Within HSE06 ΔSCF on r2SCAN+rVV10 geometries, a C atom (in C3H9Si; bonded to 3 H and Si; one of 3 alike) of reacted SiMe3Cl (split into C3H9FSi (with F from the slab, with no bond to the surface) and Cl (on Zn)) on fluorinated wurtzite ZnO(0001), with 5.6 bridging F per nm² (coverage 0.92 × 10¹⁴ cm⁻²) (remark: not checked against measurements; the slab has an unscreened polarization field; other products may be lower) is found to have a core-level C 1s binding-energy shift (relative to C bonded to 3 H and Si in gaseous SiMe3Cl) of -0.20 eV.
Within PBEsol, monoclinic (P21/c) HfO2 with Li on 6.25% of the cation sites and compensating vacancies on 4.69% of the O sites (stress-free, one quasi-random Hf30Li2O61 cell) (remark: not checked against measurements) is found to have a shortest edge of the pseudocubic cell of 5.108 Å, a middle edge of the pseudocubic cell of 5.144 Å and a longest edge of the pseudocubic cell of 5.280 Å.